* (111) face of bare nickel, ordered monolayer of the carboxylic acid C12H25NO2 (R-COOH → RCOO* + ½ H2, R = 11-aminoundecyl), 5.5 molecules per nm², 2 per cell: r2SCAN+rVV10 on rev-vdW-DF2 geometries (remark: this kind of calculation missed its lab check; such changes were mostly too negative) change in work function after coating (Δφ) -2.17 eV
* amorphous In-Zn mixed oxide with a molar In-to-Zn ratio of 1:1, O atom (bonded to 2 In and 2 Zn; 3.20 Å from the defect) at an O vacancy with one H 4.6 Å away (charge -1; as H on metal; the missing O was bonded to 3 In and 1 Zn; the metals nearest to the vacant site are In at 1.7 Å, In at 2.3 Å, In at 2.5 Å, In at 2.5 Å and Zn at 3.5 Å): HSE06 on r2SCAN geometries (remark: such values missed their lab check; a learned potential made the glass; it may ionize in a larger cell; metals trap two of the electrons, and in HSE06 such forms are almost never as stable as charge +1; the sign means little, as η is near 1) NQCC C_Q for ¹⁷O -1.93 MHz
* inward diffusion of P at the TiN(100) surface, 1.4 P atoms/nm², from its most stable site on the surface to that 2.15 to 4.3 Å deep: RPBE + harmonic transition-state theory on rescaled rev-vdW-DF2 geometries and vibrations (remark: not checked against measurements; the saddle leads to a state with a displaced host atom) decadic logarithm of the 200 °C rate coefficient in s⁻¹ -81.7, decadic logarithm of the 300 °C rate coefficient in s⁻¹ -65.4, decadic logarithm of the 400 °C rate coefficient in s⁻¹ -53.9
* ordered Hf0.5Zr0.5O2 (Cmmm), Cr(Zr): r2SCAN with HSE06 band edges (remark: less sure for a partly filled d or f shell; the host's gap may be too narrow; this method missed its lab check) transition level ε(2+/+) measured from the VBM 0.82 eV, transition level ε(2+/+) measured down from the CBM 4.48 eV, transition level ε(+/0) measured from the VBM 1.12 eV, transition level ε(+/0) measured down from the CBM 4.17 eV, transition level ε(0/-) measured from the VBM 1.66 eV, transition level ε(0/-) measured down from the CBM 3.64 eV
* amorphous SiO2 with 4.1 OH/nm², gain peak (mostly the Si-O stretch of O bonded to Hf and Si; the higher in wavenumber of 2 such) in the infrared difference spectrum (after less before, reacting groups only, field normal to the surface, 20 cm-1 line width) of the step (O)2HfCl2* + H2O → (O)2HfCl(OH)* + HCl (earlier: HfCl4 binds at O-H and loses Cl as HCl, then the grafted group loses Cl as HCl to another O-H), 1.5 nm² cell: r2SCAN+rVV10 (remark: such values missed their lab check in r2SCAN+rVV10; one small patch, and a learned potential made the glass; the product may have lower forms) harmonic vibrational wavenumber ν̃ 1134 cm^-1
* Pb2ZrTiO6 (R3m), Nb on Pb's site, on the 3a site with 9 O neighbours at a mean 2.77 Å: DD-RSH-CAM (remark: a lower state may be missing) ZPL position for hole capture by a center of charge +2 2.56 eV, lattice relaxation energy for hole capture by the +2 charge state 1.17 eV, mean energy of the phonons coupled to hole capture by a centre of charge +2 68 meV, classical barrier for nonradiative hole capture in charge state +2 0.41 eV, vertical emission energy for radiative hole capture by the +2 state 1.39 eV, 300 K emission peak width (FWHM) for capture of a VBM hole by the +2 charge state 0.71 eV
* one Sc atom on free-standing monolayer 1T-ZrS2 with two S vacancies, one in each face and as close as they can be, where it lands, in a periodic sheet of 46 atoms: r2SCAN+rVV10 E_HOMO − E_vac (atom side) -5.22 eV, LUMO energy referenced to vacuum at the atom-bearing face -4.99 eV
* the reaction AlF2I* → AlFI* + F* on Al-terminated NiAl(100): optB88-vdW//rev-vdW-DF2 (remark: the same calculation in rev-vdW-DF2 missed its lab check) E_TS − E_IS, with the adsorbed reactant as initial state 0.51 eV, transition-state energy referenced to the vapor-phase reactant -2.47 eV
* bare GaN(10-10), surface N atom (bonded to 3 Ga, and to W of the adsorbate; 0.1 Å above the adsorbate-free surface's top heavy atom) beside intact adsorbed WF6, coverage 1.01 per nm²: r2SCAN ΔSCF on r2SCAN+rVV10 geometries (remark: its lab check passed, but had no case like this; partly dissociated, with a bond stretched by over 18%) N 1s BE (vs. E_vac of the adsorbate-free surface, one-point calibration to experiment) 402.64 eV, XPS chemical shift of N 1s from the substrate component 0.85 eV, initial-state component of the N 1s binding energy shift with respect to the substrate line 0.64 eV, N 1s core-level shift from the substrate line (final-state part only) 0.21 eV
* Tl-doped Si3Ge (P-4m2, 1.04% of Si sites substituted, 3.8×10²⁰ cm⁻³), ordered alloy, periodic array of neutral dopants, site beside 2 Si and 2 Ge, at the undoped r2SCAN lattice, site symmetry mm2, no spin-orbit coupling: TASK on r2SCAN geometries (remark: the same calculation in HSE06 missed its lab check; another form is close in energy, and other methods may prefer it) calculated shift in bandgap energy from the undoped to the doped crystal (host-like band edges) -0.145 eV
* freestanding (001)-oriented Hf0.5Zr0.5O2 thin film 6 cation layers thick, cut from the ferroelectric orthorhombic Pca2_1 phase, polar axis c, Hf and Zr in alternate planes, 1×2 cell, with 2 × (OH⁻ added on the positive face and H⁺ added on the negative face), doped with 2 Lu for Hf and 1 O vacancy per 53 Å² cell, dopants in the outermost cation layer at the polarization's negative face: PBEsol on r2SCAN+rVV10 geometries (remark: not checked against measurements) solution energy of Lu taking up bixbyite Lu2O3 and giving off monoclinic HfO2 -0.277 eV per Lu
* hydroxylated (0001) surface of hexagonal La2O3 with 10.0 OH groups per nm², C atom (in C7H11NZr; bonded to H, 2 C and Zr; one of 5 alike) of the adsorbed product of the step O-H* + O-Zr(C5H5)(NMe2)2* → (O)2Zr(C5H5)(NMe2)* + HNMe2 (earlier: ZrCp(NMe2)3 binds at O-H and loses NMe2 as HNMe2), coverage 0.83 per nm²: PBEsol ΔSCF on r2SCAN+rVV10 geometries (remark: its lab check passed, but had no case like this; one of several forms of this termination; the surface is metastable, as it has a lower form; the product may have lower forms; a little less sure, as it converged slowly) C 1s BE (vs. E_vac of the adsorbate-free surface, one-point calibration to experiment) 288.19 eV
* oxygen-assisted abstraction Ir(CH2CHCH2)(CO)3* + O* → Ir(CO)3* + CH2CH(CH2)O* on Ir(211) precovered with 7.7 O per nm², 1.82 nm² cell: harmonic transition-state theory on optB88-vdW//rev-vdW-DF2 (remark: the same calculation in rev-vdW-DF2 missed its lab check on clean surfaces' barriers; an adsorbed state may be short-lived; it may split as it lands; an earlier saddle may be higher; may be too fast, as any rise to the separated fragments isn't counted) log10 of the forward rate coefficient in s⁻¹ per surface site at 200 °C, for unit coverages of the reactants 1.8, log10 of the forward rate coefficient in s⁻¹ per surface site at 300 °C, for unit coverages of the reactants 3.9, log10 of the forward rate coefficient in s⁻¹ per surface site at 400 °C, for unit coverages of the reactants 5.3
* the reactant complex of the gas-phase ligand exchange Cu(P(CH3)3)Cp + Al(CH3)3 → Cu(P(CH3)3)(CH3) + Al(CH3)2Cp, singlet: PW6B95-D3(BJ)//ωB97X-D3(BJ) (remark: not checked against measurements) H_rel (298 K, separated reactants as zero) -49.2 kJ mol⁻¹
* bond-breaking step CH3CH2I* → CH3CHI* + hydrogen adatom on molybdenum (110) with a preadsorbed CO density of 10.7 nm⁻², 1.12 nm² cell: RPBE//rev-vdW-DF2 (remark: not checked against measurements; the layer rearranges into a higher form than its reference, and a lower one may exist; an adsorbed state may be short-lived) reaction energy at infinite separation of the adsorbed species 1.63 eV
* copper (Fm-3m), helium interstitial at the 60-degree dislocation with a 1/2⟨110⟩ Burgers vector, Burgers vector 1/2⟨110⟩, line along ⟨110⟩, glide plane (111), one defect per 7.6 Å of line: PBEsol shortest bond length of He at the dislocation core 1.78 Å, Löwdin charge on He at the dislocation core 0.06 e, distance r from the core center, most stable site 2.5 Å, excess Voronoi volume of the lowest-energy site, evaluated in the undecorated dislocation core 3.7 %
* [AsO(C6H4O2)(OH)]2- in aqueous media, trigonal pyramidal, singlet, ligand bound by 1 phenolic O; ligand, in any protonation state: catecholate: B3LYP-D4/C-PCM with no outer waters r(O–H) for the most positive H 1.018 Å, ZPVE 266.6 kJ mol⁻¹, CN_As 3
* monoclinic HfO2 (P21/c), interstitial W, net spin 1 μB at charge -1 and 0 μB at charge -2: HISS (remark: such values missed their lab check) vertical photoionisation energy for electron release from charge state -2 1.52 eV
* In at the P site near the interface of pseudomorphic In0.5Ga0.5As on an InP(001) substrate, 8.1 Å into the InP from interface 1, at a site bonded to 4 In: TASK (remark: one site in one model; the same calculation in HSE06 missed its lab check) E_t − E_v (+1/0), In0.5Ga0.5As 0.08 eV, E_t − E_v (0/-1), In0.5Ga0.5As 0.43 eV
* AlAs (F-43m), recoiling Al atom, bonded to 4 As, 144-atom cell at 0 K, kicked about 3° off [111], 3° from pointing at a bonded neighbour, on a line that passes 0.1 Å from the As atom 2.5 Å ahead: r2SCAN molecular dynamics (remark: not checked against measurements; from the kinematics of one head-on collision with a free atom) minimum hydrogen ion kinetic energy to reach the recoil threshold for any stable defect 171 eV, minimum helium ion kinetic energy to reach the recoil threshold for any stable defect 52.7 eV, minimum boron ion kinetic energy to reach the recoil threshold for any stable defect 29.0 eV, minimum fluorine ion kinetic energy to reach the recoil threshold for any stable defect 24.4 eV, minimum argon ion kinetic energy to reach the recoil threshold for any stable defect 24.6 eV, minimum arsenic ion kinetic energy to reach the recoil threshold for any stable defect 30.4 eV
* a Si dangling bond (backed by three O) near the interface of SiO2 on Si(001) (model 2), 2.6 Å into the amorphous SiO2 from interface 1, total charge +1, reaction: Si-H → bare Si + H on a nearby anion: HISS + transition-state theory with a kT/h prefactor (remark: one path at one site in one model; the products have a lower arrangement; the same calculation in HSE06 missed its lab check) log10 k_−1 (k_−1 in s⁻¹, reverse step, ZPE-corrected) at 125 °C 1.8, log10 k_−1 (k_−1 in s⁻¹, reverse step, ZPE-corrected) at 400 °C 6.6
* Si0.5Ge0.5(100)(2×1) surface with one hydrogen atom bonded to each end of every dimer, Sn atom (in C6H18N3Sn; bonded to 3 N, and to Si of the surface) of the adsorbed product of the step Si-H* + Sn(NMe2)4 → Si-Sn(NMe2)3* + HNMe2, coverage 0.82 per nm²: r2SCAN ΔSCF on r2SCAN+rVV10 geometries (remark: not checked against measurements; one random arrangement of the alloy; the product may have lower forms) Sn 3d5/2 binding-energy shift from the gas-phase Sn(NMe2)4 reference (Sn bonded to 4 N) -1.32 eV, initial-state part of the Sn 3d5/2 shift (relative to Sn bonded to 4 N in gaseous Sn(NMe2)4) 0.29 eV, final-state (screening) part of the Sn 3d5/2 shift (relative to Sn bonded to 4 N in gaseous Sn(NMe2)4) -1.61 eV
* initially bare amorphous InGaZnO4, then modified (added HCl: 3.4 per nm²), recoil ejection of Cl from the surface, kick along the outward normal to the Cl atom, which has 1 Cl-In bond to the surface and lies 0.01 Å below the highest atom, 1.16 nm² cell at 0 K, one trajectory after a recoil of 4.921 eV: r2SCAN molecular dynamics (remark: the fragment may still share charge with the slab where its flight was stopped; a learned potential made the glass) Cl kinetic energy perpendicular to the surface at 10.3 fs 4.34 eV, Cl kinetic energy perpendicular to the surface at 20.8 fs 3.45 eV, Cl kinetic energy perpendicular to the surface at 34.3 fs 2.57 eV, Cl kinetic energy perpendicular to the surface at 47.8 fs 1.98 eV, Cl kinetic energy perpendicular to the surface at 64.3 fs 1.52 eV, Cl kinetic energy perpendicular to the surface at 82.3 fs 1.23 eV
* gas-phase ligand-exchange reaction ScH2Cl + AlH3 → ScH3 + AlH2Cl: ωB97X-D3(BJ) internuclear separation of the reacting Sc–Cl bond in the first reactant 2.29 Å, Mayer bond order of the first reactant's reacting scandium–chlorine bond 1.01, Sc partial charge in the first reactant (Hirshfeld scheme) 0.72 e, bond distance d(Al–H) (reactant 2, reacting bond) 1.59 Å, MBO of the reacting Al–H bond in reactant 2 0.95, Hirshfeld charge on Al in the second reactant 0.49 e
* isolated cobalt adatom on the (111) surface of platinum subjected to 3% tensile biaxial strain: transition-state theory on RPBE with PBEsol's prefactor (remark: not checked against measurements) k_hop per path along the easiest direction (T = 25 °C) 1.4e+08 s⁻¹, k_hop per path along the easiest direction (T = 100 °C) 1.1e+09 s⁻¹, k_hop per path along the easiest direction (T = 250 °C) 1.2e+10 s⁻¹, k_hop per path along the easiest direction (T = 400 °C) 4.7e+10 s⁻¹
* gas-phase DEA channel Mn(SiH3)(CO)4 + e⁻ → Mn(CO)4⁻ + SiH3: B2GP-PLYP-D3(BJ)//ωB97X-D3(BJ) (remark: not checked against measurements) thermodynamic threshold energy at 0 K -0.52 eV
* amorphous Ga-Zn mixed oxide with a molar Ga-to-Zn ratio of 2:1, O atom (bonded to 2 Ga and 1 Zn at 1.80 to 2.01 Å), defect-free, quenched sample 6: r2SCAN (remark: such values missed their lab check; a learned potential made the glass) NQCC C_Q for ¹⁷O 5.88 MHz, asymmetry η_Q of the quadrupole coupling tensor 0.54
* an O vacancy with added F near the interface of SiO2 on Si0.75Ge0.25(001) strained to Si, 0.3 Å into the Si0.75Ge0.25 from interface 1: HSE06 (remark: one site in one model; not checked against measurements) passivation energy referenced to molecular F2 (negative = exothermic, E_F at mid-gap of Si0.75Ge0.25) -3.65 eV, ΔE_r of passivation by HF releasing 1/2 H2 (ΔE_r < 0 exothermic), E_F = midgap of Si0.75Ge0.25 -0.74 eV
* cubic Y2O3 (Ia-3), N on O's site, net spin 1 μB at charge 0 and 0 μB at charge -1: DD-r2SCAN + one-dimensional multiphonon theory with HSE06 coupling (remark: the host also self-traps holes; from an extrapolated curve; other routes probably dominate; such values missed their lab check badly, and real capture can be far faster) σ_p(T = 300 K) for direct multiphonon capture of a hole at a defect of charge -1 1.1e-24 cm²
* gas-phase ligand-exchange reaction RhCl3 + Si2H6 → RhHCl2 + SiH3SiH2Cl: ωB97M-V//ωB97X-D3(BJ) Eckart tunnelling factor for the highest-energy transition state of the triplet pathway at 100 °C 1, Eckart tunnelling factor for the highest-energy transition state of the triplet pathway at 200 °C 1, Eckart tunnelling factor for the highest-energy transition state of the triplet pathway at 300 °C 1, Eckart tunnelling factor for the highest-energy transition state of the triplet pathway at 400 °C 1
* CHOH on rhodium(111) with a Me-amd precoverage of 2.5 per nm², 1.57 nm² cell, Me-amd: N,N'-dimethylacetamidinate: rev-vdW-DF2 (remark: this method missed its lab check on clean surfaces; the clean surface's cell may differ in width) adsorption energy relative to that on the clean surface (positive = destabilized) -0.09 eV
* cubic-phase TaN (100) surface, bare before adsorption, with 5.2 × 10¹⁴ H atoms/cm² adsorbed, 0.77 nm² cell: r2SCAN+rVV10 (remark: from a provisional projection; r2SCAN+rVV10's magnetism here may be an artefact; the slab may be too thin; the starting surface has a lower form) ⟨ICOHP⟩ of intact Ta–N back bonds, before modification, surface Ta sites taking up 1 added H -4.08 eV, average Ta-N back-bond ICOHP after surface modification (unbroken bonds, surface Ta with 1 added H) -3.73 eV